crystal	space group	theory	shear modulus G [GPa]	Young's modulus of elasticity [GPa]	lateral contraction ratio ν	calculated density [g/cm^3]	bulk modulus (K) [GPa]	A^U	experimental value
Nb5MoSn2	#115	r2SCAN	57.8	157	0.36	9.08	180	0.76	-
C18H12N2NiS2	#14	r2SCAN+rVV10	7.2	18.9	0.32	1.86	17.1	2.8	-
Sc2MgMnC	#123	r2SCAN	75.4	177	0.17	3.54	90.5	0.17	-
BaGe4O9	#150	r2SCAN	49.1	126	0.29	5.10	98.9	0.08	BaGe4O9 (hexagonal): density = 5.09 g/cm³
Ba3Bi4	#63	r2SCAN+rVV10	17.0	43.6	0.29	7.54	34.0	0.14	-
Ca3Au3In	#62	r2SCAN	21.3	56.9	0.33	8.03	55.9	0.98	-
ZnMn4Se8	#216	r2SCAN	23.4	60.8	0.30	5.35	50.7	0.67	-
EuOI	#129	r2SCAN+rVV10	19.6	49.2	0.25	6.67	24.6	2.5	-
C7H5MnNO5	#14	r2SCAN+rVV10	16.1	41.8	0.30	2.14	32.0	2.7	-
SrYMg2Ni8	#160	r2SCAN	51.8	135	0.31	6.68	117	0.11	-
Ca3MgIr3	#63	r2SCAN	34.3	89.2	0.30	7.70	74.3	0.14	-
NdCu4Au	#216	r2SCAN	36.4	99.5	0.36	10.7	123	0.02	-